Computed values

non-crystalline In-Ga oxide of metal composition In:Ga = 1:2, Ga atom (neighbours O at 1.85, 1.86, 1.89 and 1.91 Å; nearest metal Ga at 3.07 Å; 6.69 Å from the defect) at an O vacancy holding one H (charge 0; as H on metal; the missing O was bonded to 1 In and 2 Ga; nearest metals Ga at 1.7 Å, Ga at 1.9 Å, Ga at 3.0 Å, Ga at 3.2 Å and In at 3.3 Å) by LAK on r2SCAN geometries (remark: not checked against measurements; a learned potential made the glass; it may ionize in a larger cell; the isotropic part lacks core polarization; this form is never the stable one in HSE06) => ⁶⁹Ga Fermi-contact hyperfine constant 154 MHz, smallest-magnitude ⁶⁹Ga A-tensor principal value 150 MHz, ⁶⁹Ga hyperfine coupling Ayy (intermediate-magnitude principal value) 151 MHz, principal ⁶⁹Ga hyperfine coupling constant of largest magnitude 162 MHz
MgO, S-for-O substitution, charge +3, spin 1/2, about C1 symmetry, nucleus: O with 6 Mg at 2.08 to 2.17 Å, 3.35 Å from the atom with the most spin by PBEsol on HSE06 geometries (remark: this charge is never the stable one) => ¹⁷O hyperfine coupling (Axx + Ayy + Azz)/3 -0.90 MHz, anisotropic ¹⁷O hyperfine coupling constant b (A∥ = a + 2b) -3.76 MHz, site spin magnetisation (Voronoi-cell integration) 0.023 electrons
bare Cu(111), ordered monolayer of the phosphonic acid C2H7O3P (R-PO(OH)2 → RPO3H* + ½ H2, R = ethyl), 5.21 molecules per nm², 2 per cell by rev-vdW-DF2 => mean number of surface anchoring bonds 2.5 per molecule
the reaction cod* + O* → cyclo[CH2CH2CHCHCH2CHCHCH]* + OH* on Rh(100), cod: 1,5-cyclooctadiene by optB88-vdW//rev-vdW-DF2 (remark: not checked against measurements) => reaction energy E_rxn, non-interacting separate adsorbates -0.55 eV
a-GeSe, reaction Ge-Se + H2 → Ge-H + H-Se of one molecule with one Ge-Se bond, scission of one 2.4 Å bond chosen for its low-energy product, with 4 Se around the attacked germanium and 2 Ge subtending 94° at the leaving selenium by transition-state theory on r2SCAN+rVV10 (remark: not checked against measurements; a learned potential made the glass; may be several orders of magnitude too high; no tunnelling or back reaction) => log₁₀ of the elementary-step rate constant in s⁻¹ once the molecule has reached the bond, at 25 °C -14.0, log10(r/s⁻¹) for the per-bond rate r at 25 °C and an equilibrium gas pressure of 1 bar -22.7
gas-phase insertion pathway from Al(CH₃)₃ + SiHCl to Al(SiHClCH₃)(CH₃)₂ by ωB97X-D3(BJ) (remark: an atom bridges the metal and another atom in the product) => 298 K reaction entropy at 1 bar -164.3 J/(mol K), reaction zero-point energy change ΔE_ZPE 14.6 kJ/mol
Si–Si bond scission by HF₂⁻ in water for the silicon model cluster SiF₃–SiH₂F, with 3 extra explicit water molecules and 1 M etchant, via an associative route by PBE0-D3(BJ)/SMD//B3LYP-D4 (remark: this method missed its lab check) => G_rel of the reactant complex (RC) at 25 °C, with the infinitely separated reactants set to zero 29.3 kJ/mol, ΔG_TS1 referenced to the separate reactants (Si–O bond making and H transfer, T = 25 °C) 31.9 kJ/mol, ΔG(INT1, adduct) at 25 °C relative to separated reactants -6.6 kJ/mol, Gibbs energy of the second transition state relative to the separated reactants (Si-F forms, Si-O breaks and 3 H transfers, 25 °C) 22.5 kJ/mol, relative free energy at 25 °C of the adduct formed as the second intermediate, with the sum of the isolated reactants set to zero -24.7 kJ/mol, relative Gibbs energy of TS3 at 25 °C (Si-F bond formation and H transfer, separated reactants = 0) -0.6 kJ/mol
reaction Al(EtCp)Cl2* → Al(EtCp)Cl* + Cl* on Al-terminated Ni2Al3(10-11) by RPBE//rev-vdW-DF2 (remark: this method puts whole depositions too far uphill) => reaction energy E_rxn, non-interacting separate adsorbates 0.00 eV
amorphous In-Ga-Zn oxide (In:Ga:Zn = 2:1:2), In atom (bonded to 6 O; 3.27 Å from the defect) at interstitial H (charge -1; as H on metal; nearest metals Zn at 1.6 Å, Ga at 1.8 Å, In at 2.8 Å, In at 3.1 Å and In at 3.3 Å) by LAK on r2SCAN geometries (remark: such values missed their lab check, which had only other elements; a learned potential made the glass; usually not the lowest form at this charge; the sign means little, as η is near 1) => indium-115 quadrupolar coupling C_Q -145 MHz
SiH₂Cl₂* → SiHCl₂* + H* on F-precovered, Si-terminated tetragonal WSi₂(112) (14.5 F/nm²), slab cell with a surface area of 1.24 nm² by rev-vdW-DF2 (remark: this method missed its lab check on clean surfaces' barriers; the layer has a lower arrangement that the search missed; the surface itself rearranges; counts from the reactant's rearranged layer; may include a further rebuilding of the surface) => energy of the activated complex relative to the reactant in the gas phase 1.02 eV, transition-state energy relative to that on the clean surface, both referenced to the gas phase 1.15 eV
AlH(CH₃)₂* → AlH(CH₃)* + CH₃* on I-precovered (5.2 nm⁻²) Al/Sc-terminated Al₃Sc(111), slab cell with a surface area of 1.16 nm² by harmonic transition-state theory on r2SCAN+rVV10//rev-vdW-DF2 (remark: the same calculation in rev-vdW-DF2 missed its lab check on clean surfaces' barriers; only an estimate, as no saddle converged) => log10(k_rev/s⁻¹) at 300 °C, per site at unit coverages 4.6, log₁₀ of the reaction probability per gas-surface collision at 300 °C, without blocking by the layer -2.3
CrO₂Cl₂ + CH₃OH → Cr(OHCH₂O)(OH)Cl₂ (addition, gas phase) by PBE0-D3(BJ)//ωB97X-D3(BJ) (remark: not checked against measurements) => molar reaction enthalpy ΔrH at T = 298 K -232.7 kJ/mol
non-crystalline Ga-Zn oxide of metal composition Ga:Zn = 1:5, O atom (bonded to 1 Ga and 2 Zn at 1.85 to 1.98 Å), melt-quench model no. 5, without defects by HSE06 on r2SCAN geometries (remark: such values missed their lab check; a learned potential made the glass) => ¹⁷O quadrupole coupling C_Q (eQV_zz/h) 5.22 MHz
cleavage of the Zr–O bond by H₂O₂ (O–O bond retained) in water for the Zr(OH)₂F-OZr(OH)₃ cluster model of ZrO₂, microsolvated by 3 extra waters, 1 mol/L etchant, metal binds the entering ligand first by ωB97M-V/C-PCM//B3LYP-D4 (remark: this method missed its lab check; in ωB97M-V/SMD it lies below a neighboring minimum, so is no barrier from that side; includes the metal's uptake of water; the metal may hold too few waters; forms with a further bridge, which can be much lower, were left out) => relative Gibbs energy of the third transition state (hydrogen transfer, 25 °C, separated reactants = 0) -142.7 kJ/mol
CH₂CH₂OH/Ir(111) (methylcyclopentadienyl precoverage 1.9 nm⁻²), slab cell with a surface area of 1.61 nm² by rev-vdW-DF2 (remark: this method missed its lab check on clean surfaces) => reaction energy to form it from the gases CH₄, H₂O and H₂ 1.37 eV
Ge, substitutional Cr atom, at the measured lattice, charge 0, spin 1, about Td symmetry, nucleus: Ge with 4 Ge at 2.45 Å, 6.21 Å from the atom with the most spin, mean of 12 alike by HSE06 (remark: may be spin-contaminated) => site spin magnetisation (Voronoi-cell integration) -0.019 electrons, local s-channel spin population (PAW-sphere projection) -0.002 electrons, atomic p spin population ρp (PAW sphere) -0.011 electrons
zinc-blende Si₀.₅Ge₀.₅, B–vacancy complex (B_Si–V_Si), atomically ordered alloy, net magnetization 1 μB/cell (q = -2), 0 μB/cell (q = -3) by r2SCAN (remark: the spin is unsure; the same atoms are lower as another defect; the pair isn't bound at some charges; one charge would lose its carrier to a band; such energies were too low in their lab check) => classical (Franck-Condon) emission energy for radiative hole capture at charge -3 0.74 eV
O-site N near the a-HfO₂/a-InGaZn₄O₇ interface, a-HfO₂ side, 0.7 Å from interface 2, site with 3 Hf nearest neighbors by HSE06 (remark: one site in one model; its depth differs with its charge) => total spin magnetization in charge state +3 2 μ_B, nearest-neighbour distance of the N atom (N–O), q = +3 1.215 Å, q_IAO(N), charge state +3 -0.18 e, Hirshfeld spin on the main spin-bearing atom, N, q = +3 0.92 μ_B
ZrN (space group Fm-3m), interstitial P (Pᵢ) diffusion, in its equilibrium configuration P kicks out a host N atom and occupies its site by r2SCAN (remark: not checked against measurements; the small cell strains the saddle, raising its energy) => activation barrier for 3D migration neglecting zero-point vibrational energy 2.93 eV, Em (3D diffusion, with ZPE) 2.90 eV
bulk LaF3 (space group P-3c1), etch reaction LaF3(s) + 3 Hdmae(g) → La(dmae)3(g) + 3 HF(g) (dmae = 2-dimethylaminoethoxide) by HSE06-D3(BJ)//r2SCAN+rVV10 (remark: only r2SCAN+rVV10 has a lab check's verdict) => ΔE_overall per atom removed 4.91 eV
α-cristobalite SiO2(101) with 4.9 single silanols per nm², band of the symmetric Ru-C stretch of C bonded to O and Ru (one mode per cell) at the reacting site before the step O-Ru(C5H5)(CO)2* + H2O → O-Ru(OH)(CO)2* + CpH (earlier: RuCpEt(CO)2 binds at O-H and loses Et as C2H6), 1.6 nm² cell by PBEsol => mean length of the bonds involved in the stretch 1.861 Å
regular Si-O bond adjacent to the HfSiO₄/Si(001) interface, 0.1 Å into the Si from interface 1, the upper (001) face of Si against HfSiO4, total charge 0, reaction: Si-O + HF → Si-F + H-O by HISS (remark: one path at one site in one model; an end point may not be fully relaxed; more than one step, with one saddle converged; not checked against measurements) => forward activation energy 1.73 eV, reverse reaction barrier 0.14 eV
amorphous ZrF₄, reaction Zr* + 4 F* + 2 Zn(C2H5)2(g) → Zr vacancy + ZrF2(C2H5)2(g) + 2 ZnF(C2H5)(g) at a top Zr atom (originally bonded to 6 F), 1.39 nm² slab cell by r2SCAN+rVV10 (remark: this method missed its lab check on which materials etch; one site of one small amorphous model) => ΔE_overall per atom removed 5.31 eV
Al4Sb3As (space group P-43m), vanadium (V, which isn't a vacancy) on Al's site, an ordered alloy, in the growth that favours it most, with chemical potentials relative to the elements of -0.44 eV for V and -0.3 eV for Al by r2SCAN+rVV10 with HSE06 band edges (remark: not converged with the cell's size; not checked against measurements) => formation energy (charge +1, Fermi level at VBM) 1.50 eV